Y2CI2 (space group P-3m1, trigonal), sheet, 2L by HSE12s+SOC -> conduction band minimum below the vacuum level 4.50 eV
PtCo2Ir(11-20) surface (space group R-3m, rhombohedral), film 6.6 angstroms in thickness by PBEsol -> work function Φ 4.81 eV
ZnPrSbO(101) surface (space group P4/nmm, tetragonal), film 3.7 angstroms in thickness by PBEsol -> nearest-neighbor distance averaged over all atoms 2.374 Å, z_max − z_min of the slab's atomic positions 2.813 Å, min. internuclear distance 2.169 Å
CdLiRb2F6 (space group Fm-3m, cubic), neutral lithium-on-cadmium antisite defect, 40-atom cell, μ_i = μ_i(pure element) by HSE06 (remark: doubtful: it includes the strain energy of another functional's geometry) -> energy of formation 3.12 eV
Na2PtTe2 (space group Cmc21), neutral Te vacancy (7-fold site), 30-atom cell, from the pure elements by LDA (remark: doubtful: it includes the strain energy of another functional's geometry) -> energy of formation 2.61 eV
MoInO4 (space group P21/c) by r²SCAN -> total magnetic moment per atom 0.16 μB per atom
CdK2GeSe4(100) surface (space group I-4, tetragonal), film 7.5 angstroms in thickness by HSE06 -> ionization potential 5.90 eV
InAgNi4 (space group F-43m, cubic), iron substituting for nickel, substitution level 1/16 by BEEF-vdW (remark: doubtful: it includes the strain energy of another functional's geometry) -> substitution energy E_sub 0.29 eV
InAg2Mg (space group Fm-3m, cubic), gold substituting for silver, substitution level 1/16 by r²SCAN -> substitution energy E_sub -0.57 eV
Ag2MgGeSe4(100) surface (space group I-4, tetragonal), film 8.9 angstroms in thickness by HISS -> conduction band minimum below the vacuum level 4.38 eV
Mn3RhTe8 (space group R-3m, rhombohedral), sheet, 1 layer thick by PBEsol -> density of states within about 0.2 eV of the Fermi energy 0.337 states/eV per atom, maximum spin magnetic moment on a single atom 3.518 Bohr magnetons
RhInF6 (space group C2/m, monoclinic) by rVV10 (remark: doubtful) -> hole effective mass (harmonic mean over directions) 8.379 m_0
Ti2CoS4(100) surface (space group C2/m, monoclinic), film 16.4 angstroms in thickness by HSE06 -> density of states within about 0.2 eV of the Fermi energy 0.223 states/eV per atom, spin polarisation near the Fermi level 13.18 %, maximum spin magnetic moment on a single atom 1.790 Bohr magnetons
HgZn3S3Te (space group Cm), neutral Hg vacancy, 32-atom cell, from the pure elements by PBEsol+D3(BJ) (remark: doubtful: it includes the strain energy of another functional's geometry) -> energy of formation 0.76 eV
Ba3Sr2Ca (space group Cmmm), (100) surface, 16.6 Å film by PBEsol (remark: doubtful) -> density of states within about 0.2 eV of the Fermi energy 1.311 states/eV per atom
ZnHf5 (space group Cmmm, orthorhombic) by PET-OMat-S (machine-learned potential) -> Voigt–Reuss–Hill shear modulus 42.62 GPa, Young's modulus (Voigt–Reuss–Hill average) 111.0 GPa, ν_H 0.303, longitudinal sound velocity v_l (polycrystalline) 3.451 km s⁻¹, v_t (polycrystal) 1.835 km s⁻¹, θ_D from the mean sound velocity 221.5 K
Al2Ca4N(110) surface (space group I41/amd, tetragonal), film 8.5 angstroms in thickness by TM -> work function Φ 2.76 eV
AgNaC2 (space group P4/mmm, tetragonal), neutral silver self-interstitial, 32 atoms per supercell by RS-DDH -> calculated largest spacing between adjacent energy levels near the Fermi level 1.192 eV, calculated ε(lowest unoccupied) − ε(highest occupied) 0.000 eV
Nb2MoO8 (space group P1), Sn substituting for Nb (site 2 of 2), 1 in 6 by optPBE-vdW (remark: doubtful: it includes the strain energy of another functional's geometry) -> substitution energy E_sub 6.20 eV
Zn4Cu4Ca(101) surface (space group I4/m, tetragonal), film 15.1 angstroms in thickness by HSE03 -> density of states within about 0.2 eV of the Fermi energy 0.346 states/eV per atom
Sr2CaMgCl8 (space group Immm) by PBEsol -> average electron effective mass 0.54 m_0
La8Al2Sb2SeS3 (space group C2/m) by MACE-MPA-0 (machine-learned potential) -> Voigt–Reuss–Hill shear modulus 24.62 GPa, Young's modulus (Voigt–Reuss–Hill average) 64.36 GPa, energy of mixing ΔE_mix (reference states: La4AlSbSe2 and La4AlSbS2, both in space group P2/m) 2.379 meV/atom, ν_H 0.307, longitudinal sound velocity v_l (polycrystalline) 4.018 km s⁻¹, v_t (polycrystal) 2.120 km s⁻¹
BeSrAsH(11-20) surface (space group P3m1, trigonal), film 5.9 angstroms in thickness by PBEsol -> calculated energy gap 0.90 eV
GaPtSi, (101) film, ~10 Å thick, indexed on the ordered crystal's axes, outermost Ga replaced by In by MS-PBEl (remark: doubtful) -> density of states within about 0.2 eV of the Fermi energy 0.449 states/eV per atom